r²SCAN run on V_O + 2H defect close to the orthorhombic Hf₀.₅Zr₀.₅O₂(100)/amorphous Al₂O₃ interface, 0.0 Å into the a-Al₂O₃ from interface 1 (remark: one site in one model; the passivant doesn't stay bonded at the defect; a nearby site is lower; a lower state of another sort isn't counted; its depth differs with its charge; the same calculation in HSE06 missed its lab check) finished: trap energy above the o-Hf₀.₅Zr₀.₅O₂ valence band maximum, +4/+2 transition = 1.95 eV
TASK run on an O vacancy with added 2 H near the interface of orthorhombic Hf0.5Zr0.5O2(100) on amorphous SiO2, 1.9 Å into the amorphous SiO2 from interface 1 (remark: one site in one model; the passivant doesn't stay bonded at the defect; the defect moves or rebonds away from this site; the same calculation in HSE06 missed its lab check) finished: trap energy above the o-Hf₀.₅Zr₀.₅O₂ valence band maximum, +4/+2 transition = 1.57 eV